transition-state theory on HSE06-D3(BJ)//r²SCAN+rVV10 (no better than guessing on published processes) predicts that the initial uptake of isopropoxodimethylaluminium with no inhibitor on Cu2O(100) with 5.6 bridging OH per nm² (a model of copper's native oxide) versus amorphous SiO2 with 4.1 OH per nm² (precursor at 10 Pa) (remark: r2SCAN+rVV10 missed its lab check on sticking probabilities; first steps on ideal surfaces, not a film's selectivity; one patch of a glass that a learned potential made; the reference surface relaxed to a lower form; the slab has a lower form; this approach missed its lab check on selectivity; uptake on SiO2 may be too high) has a log10 of the uptake rate on oxidised Cu over that on SiO2 (150 °C) of 0.0, a log10 of the uptake rate on oxidised Cu over that on SiO2 (250 °C) of 0.0 and a log10 of the uptake rate on oxidised Cu over that on SiO2 (350 °C) of 0.0.